Computed values

When FrOH·H₂O (space group #36) is calculated with HSE06, the theoretical energy band gap is 5.5 eV.

When RaBiO3 (space group C2/m) is calculated with r²SCAN shifted to the HSE06 gap, the RI (long-wavelength limit) is 2.84, the clamped-ion dielectric permittivity ε(∞) is 8.04, the n(589 nm) is 1.49, the Δn (long-wavelength limit) is 0.042, the birefringence at 589 nm is 0.041 and the optical absorption edge at 1 μm⁻¹ (direct transitions only) is 1.71 eV.